polar Pca2₁ phase of ZrO2 with 6.25 cat.% Sc and Cl on 3.12% of anion sites, zero stress, single Zr30Sc2O62Cl2 SQS, homogeneous polarization switching via Pbcm, O ions crossing the cation planes; DFT (PBEsol) (remark: the same calculation in r2SCAN+rVV10 missed its lab check; real films switch at far lower fields); intrinsic coercive field from the path's steepest slope (forward): 12.7 MV/cm; intrinsic coercive field from the path's steepest slope (backward): 12.3 MV/cm
the gas-phase ligand exchange HfH3F + SiH4 → HfH4 + SiH3F; ωB97M-V//ωB97X-D3(BJ) (remark: not checked against measurements); reaction enthalpy at 298 K: 129.0 kJ/mol; Gibbs energy of reaction at 100 °C and 1 bar: 129.1 kJ/mol; Gibbs energy of reaction at 200 °C and 1 bar: 129.2 kJ/mol; Gibbs energy of reaction at 300 °C and 1 bar: 129.3 kJ/mol; Gibbs energy of reaction at 400 °C and 1 bar: 129.4 kJ/mol
[Sc(C2H5NO2)(OH)(H2O)4]2+ = [Sc(C2H4NO2)(OH)(H2O)4]+ + H+ (aqueous), ligand, in any protonation state: glycinate; ωB97M-V/SMD//B3LYP-D4 with 12 explicit outer waters plus a DLPNO-CCSD(T) correction found without them (remark: the same calculation in ωB97M-V/SMD missed its lab check; the method's mean absolute error on like measurements is 1.9 log units); pKa at 25 °C: 5.3
OH-terminated β-Ga2O3(010) (5.8 terminal and 5.8 bridging groups per nm²) with 5.8 HF adsorbed per nm², surface area of 1.37 nm² per cell; HSE06//r2SCAN+rVV10 (remark: the starting surface has a lower form); highest occupied level of the slab's upper half (relative to vacuum): -8.33 eV; lowest unoccupied level of the slab's upper half (relative to vacuum): -3.59 eV
cubic yttria (space group Ia-3), Al–Al defect pair (Al_Y–Al_Y), charge state 0, C1 symmetry; DFT (r2SCAN) (remark: the structure may be metastable in r2SCAN); mean distance from Al to 4 O neighbours (for the defect's Al with the shorter distance to its nearest O): 1.849 Å; mean distance from Al to 2 O neighbours (for the defect's Al with the longer distance to its nearest O): 1.856 Å; net spin moment: 0 μB
amorphous oxide of In and Zn in the atomic ratio 2:1, O atom (bonded to 2 In and 2 Zn; 3.24 Å from the defect) at interstitial H (charge -1; as H on metal; nearest metals Zn at 1.6 Å, Zn at 2.2 Å, Zn at 2.7 Å, In at 2.8 Å and Zn at 3.0 Å); DFT (r2SCAN) (remark: such values missed their lab check; a learned potential made the glass; usually not the lowest form at this charge; includes a lasting rearrangement of the glass); quadrupole coupling C_Q of ¹⁷O: -2.96 MHz; field-gradient asymmetry η: 0.66
Re on Ta's site in amorphous Cu50Ta50, mean over sites; DFT (r2SCAN) (remark: not checked against measurements; a learned potential made the glass; only 1 site gave a value; sites were chosen for an easy hop of the host's atom); binding energy to a neighbouring Ta vacancy (positive if they attract): -0.56 eV; barrier to hop into a neighbouring Ta vacancy: 1.61 eV
niobium monocarbide (space group Fm-3m), Sn hopping between interstitial positions; optB86b-vdW on r2SCAN geometries (remark: not checked against measurements); migration barrier (in all three dimensions): 3.97 eV; solution energy at the highest saddle (against bulk Sn): 15.15 eV; energy of the true interstitial above the lowest form, where it takes a host atom's site: 2.41 eV; migration barrier as a true interstitial, never resting on a host atom's site: 1.57 eV
bare β-Si3N4(0001), reaction Ti(NMe2)4 → Ti(NMe2)3* + NMe2* (dissociative adsorption), in-plane supercell area of 1.50 nm²; r2SCAN+rVV10 (remark: charges from the smooth valence density); total Bader charge of the atoms that came from the gas (at the transition state): -0.36 e
transition state for N penetration into the Si-terminated NbSi2(10-12) surface, 1.0 N atoms per nm², between the lowest-energy surface and subsurface (depth ≤ 2.15 Å) sites; rev-vdW-DF2; vibrational frequency of N in the fixed host (lower of two modes across the path): 310 cm⁻¹; vibrational frequency of N in the fixed host (higher of two modes across the path): 723 cm⁻¹
polar orthorhombic (Pca21) HfO2 with Mg on 3.12% of the cation sites and Mo on 3.12% of the cation sites, stress-free, one quasi-random Hf30MgMoO64 cell; r2SCAN+rVV10; effective coordination number of Mg: 6.3; mean bond length of Mg: 2.157 Å; effective coordination number of Hf: 6.7; mean bond length of Hf: 2.127 Å; effective coordination number of Mo: 6.2; mean bond length of Mo: 1.965 Å
amorphous oxide of Ga and Zn in the atomic ratio 5:1, Ga atom (bonded to 5 O; 3.65 Å from the defect) at an O vacancy (charge 0; the missing O was bonded to 3 Ga and 1 Zn; nearest metals Ga at 1.6 Å, Ga at 1.8 Å, Ga at 2.1 Å, Zn at 2.7 Å and Ga at 3.5 Å); DFT (r2SCAN) (remark: such values missed their lab check; a learned potential made the glass); quadrupole coupling C_Q of ⁷¹Ga: 14.7 MHz; field-gradient asymmetry η: 0.85
Si(110) surface with each topmost Si atom bonded to one H atom, etch step (*Si)(*SiH)2Si(OCH3) + HF(g) → (*Si)(*SiH)SiF(OCH3) + *SiH2 (HF breaking the Si-Si chain bond), simulation cell of 1.25 nm²; r2SCAN+rVV10 (remark: this method missed its lab check on barriers); activation barrier (from the adsorbed state): 1.80 eV; transition-state energy (relative to the separated reactants): 1.42 eV; reverse barrier: 1.71 eV
SiF3-SiH3 + HF2⁻ + NH4⁺ (aqueous Si–Si cleavage, Si cluster model), 3 additional explicit water molecules, 1 M preassociated etchant, associative pathway; r2SCAN-D4/SMD//B3LYP-D4 (remark: this method missed its lab check); Gibbs energy of the first transition state relative to the separated reactants (Si-F forms and H transfer, 25 °C): 20.0 kJ/mol; Gibbs energy of the first intermediate relative to the separated reactants (adduct, 25 °C): -12.4 kJ/mol; Gibbs energy of the second transition state relative to the separated reactants (Si-F forms and H transfer, 25 °C): 7.5 kJ/mol; Gibbs energy of the second intermediate relative to the separated reactants (adduct, 25 °C): -8.0 kJ/mol; Gibbs energy of the third transition state relative to the separated reactants (Si-Si breaks and H transfer, 25 °C): 40.4 kJ/mol; Gibbs energy of the product complex relative to the separated reactants (25 °C): -148.2 kJ/mol
attack by two HF(aq) on the SiN_x model cluster Si(NH2)(OH)2-NHSiH3 with rupture of the Si–N bond, 3 additional explicit water molecules, 1 M preassociated etchant, associative pathway; PBE0-D3(BJ)/SMD//B3LYP-D4 (remark: this method missed its lab check; probably overstates the barrier, as another protonated group would leave first; ωB97M-V's Si-N barriers are far below those from measured etch rates); Gibbs energy barrier at 25 °C (largest rise from the reactants or any minimum reached first): 28.3 kJ/mol; log10 of the Eyring rate per bond in s⁻¹ (25 °C, 1 mol/L of preassociated etchant): 7.8
amorphous HfO2 bearing 6.7 OH groups per square nanometer, Hf atom (in C12H33HfN4; bonded to 4 N, and to 2 O of the surface) of reacted Hf(NEtMe)4 (turned into C12H33HfN4 (with H from the slab, on O)), coverage 0.42 × 10¹⁴ cm⁻²; r2SCAN+rVV10 (remark: one small patch, and a learned potential made the glass; other products may be lower); shortest bond length Hf-N: 2.07 Å; longest bond length Hf-N: 2.59 Å; shortest bond length Hf-O (to the surface): 2.14 Å; longest bond length Hf-O (to the surface): 2.29 Å; height above the adsorbate-free surface's top heavy atom: 1.2 Å
gaseous YEtCl2, name: dichloro(ethyl)yttrium; binary-encounter-Bethe (BEB) theory on G0W0 levels//ωB97X-D3(BJ) (remark: not checked against measurements); peak total electron-impact ionization cross section: 17.7 Å²; electron energy at the peak of the ionization cross section: 68 eV
amorphous In-Ga oxide (In:Ga = 3:1), O atom (bonded to 4 In; 3.94 Å from the defect) at interstitial H (charge -1; as H on metal; nearest metals In at 1.7 Å, In at 2.0 Å, In at 3.0 Å, In at 3.3 Å and In at 3.4 Å); DFT (r2SCAN) (remark: such values missed their lab check; a learned potential made the glass; usually not the lowest form at this charge); quadrupole coupling C_Q of ¹⁷O: 2.41 MHz; field-gradient asymmetry η: 0.18
amorphous LaAlO3, reaction Al-O + CH3OH → Al-OCH3 + H-O of one molecule with one Al-O bond, at one 1.75 Å bond picked as typical, with the attacked Al bonded to 4 O, and the leaving O to 2 Al and 2 La at angles of 85°, 121° and 126° to the bond, in the product; r2SCAN+rVV10 (remark: a learned potential made the glass; other bonds change too; the attacked bond doesn't fully break); Bader charge of the attacked Al: 2.50 e; Bader charge of the leaving O: -1.50 e; Bader charge of the molecule's O: -1.42 e; Bader charge of the transferred H: 0.62 e
Ir(111), with a quarter layer of O in fcc hollows (2×2), band of the wag of CH2 bonded to two C (2 modes per cell) at the reacting site after the step Ru(EtCp)2 → C14H17Ru* + H* (Ru(EtCp)2 dissociates at a C-H bond of an ethyl's CH3), 1.0 nm² cell; r2SCAN+rVV10 (remark: not checked against measurements; the product may have lower forms); infrared intensity (per cell, field normal to the surface): 0.3 km/mol
β-yttrium trifluoride, Ca at the Y position, Δμi = 0 for all elements, relative to the elemental phases; rev-vdW-DF2 with HSE06 band edges (remark: not checked against measurements); formation energy with Fermi level in mid gap: 2.04 eV; most stable charge with Fermi level in mid gap: -1 e
the gas-phase dissociative electron attachment e⁻ + RhCp(vtms) → RhCp⁻ + SiMe3(vinyl), vtms: vinyltrimethylsilane; B2GP-PLYP-D3(BJ)//ωB97X-D3(BJ) (remark: not checked against measurements); thermochemical threshold energy at 0 K: 2.07 eV
α-cristobalite SiO2(101) surface with 4.9 single silanol groups per nm², band of the wag of CH2 bonded to C and N (one mode per cell) at the reacting site before the step O-Hf(NEtMe)(OH)2* + H2O → O-Hf(OH)3* + HNEtMe (earlier: Hf(NEtMe)4 binds at O-H and loses NEtMe as HNEtMe, then H2O replaces the grafted group's NEtMe with OH, releasing HNEtMe (twice)), in-plane cell area of 1.6 nm²; DFT (PBEsol) (remark: such values missed their lab check in r2SCAN+rVV10); harmonic wavenumber: 1315 cm-1
amorphous InGaZnO_x (In/Ga/Zn molar ratio 10/1/1), O atom (bonded to 3 In and 1 Zn; 2.41 Å from the defect) at an O vacancy with one H 2.3 Å away (charge -1; as H on metal; the missing O was bonded to 3 In; the metals nearest to the vacant site are In at 1.5 Å, In at 1.9 Å, In at 2.3 Å, In at 3.1 Å and In at 3.5 Å); DFT (r2SCAN) (remark: not checked against measurements; a learned potential made the glass; it may ionize in a larger cell; metals trap two of the electrons, and in HSE06 such forms are almost never as stable as charge +1; without the cell's charged background, about 0.2 eV higher per unit of positive charge; with the core hole its sign may differ); initial-state O 1s binding-energy shift (relative to its element's mean in the defect-free film): 0.14 eV; initial-state O 1s binding-energy shift (relative to the same atom without the defect): 0.08 eV
gaseous SbCl2(NEtMe), name: dichloro(ethylmethylamido)antimony; ωB97M-V//ωB97X-D3(BJ) (remark: not checked against measurements); vertical ionization energy: 8.67 eV; adiabatic electron affinity: 1.48 eV; anion vertical detachment energy: 2.97 eV
GaN(10-10) with one OH on each top Ga and one H on each top N, with adsorbed HBr, associative (non-dissociative) adsorption at 1.01 nm⁻²; rev-vdW-DF2//r2SCAN+rVV10 (remark: not checked against measurements; at best metastable, as a reacted form is lower in r2SCAN+rVV10); adsorption energy (negative if bound): -0.26 eV
an As vacancy near the interface of Al2O3 on cation-terminated In0.5Ga0.5As(001), 4.9 Å into the In0.5Ga0.5As from interface 1, the upper cation-terminated (001) face of In0.5Ga0.5As against Al2O3, at a site bonded to 2 Ga + 2 In; DFT (r2SCAN) (remark: one site in one model; shallow levels aren't counted; includes a wider rearrangement of the stack); stable charge across the gap of In0.5Ga0.5As: 1 e
V_O + S near the HfO2/Si(001) interface, 0.3 Å from the upper (001) face of Si, interface 1, into amorphous HfO2; DFT (r2SCAN) (remark: one site in one model; the defect moves or rebonds away from this site; a nearby site is lower; not checked against measurements); passivation reaction energy (negative if exothermic) exchanging atoms with orthorhombic S8 (Fermi level at mid-gap of Si): -2.01 eV; passivation reaction energy (negative if exothermic) from H2S, releasing H2 (Fermi level at mid-gap of Si): -1.73 eV
β-Ga2O3:Ta (C2/m) with [Ta] = 1.6×10²¹ cm⁻³ (4.17% of the Ga sites), ordered neutral dopants, site CN = 6 (O neighbors), undoped-host lattice (r2SCAN), site sym. m, w/o SOC; TASK on r2SCAN geometries (remark: not checked against measurements; dopant states pin the Fermi level, so the carrier count is an estimate); share of the conduction band edge on Ta: 11 %; spin splitting of the conduction band edge (minority minus majority): -0.033 eV
the gas-phase ligand exchange BBr3 + BCl3 → BBr2Cl + BBrCl2; r2SCAN-D4//ωB97X-D3(BJ) (remark: not checked against measurements); transition-state enthalpy at 298 K (relative to the separated reactants, singlet path, step 1 of 2): 59.3 kJ/mol
gas-phase formation of W(SiH3)(CH3)5 and SiH3CH3 from W(CH3)6 and Si2H6 by silylation; CCSD(T)//ωB97X-D3(BJ) (remark: not checked against measurements); reaction enthalpy at 298 K: -52.3 kJ/mol
reaction of CuI with H2O2 to form Cu(OOH) and HI in the gas phase; collision-limit rate theory on PW6B95-D3(BJ)//ωB97X-D3(BJ) (remark: the same calculation in ωB97M-V missed its lab check on rates; no saddle was found, and the real rate may be far lower); log10 of an upper bound on the rate constant in cm³ molecule⁻¹ s⁻¹ (100 °C, high-pressure limit): -31.5; log10 of an upper bound on the rate constant in cm³ molecule⁻¹ s⁻¹ (200 °C, high-pressure limit): -26.7; log10 of an upper bound on the rate constant in cm³ molecule⁻¹ s⁻¹ (300 °C, high-pressure limit): -23.6; log10 of an upper bound on the rate constant in cm³ molecule⁻¹ s⁻¹ (400 °C, high-pressure limit): -21.4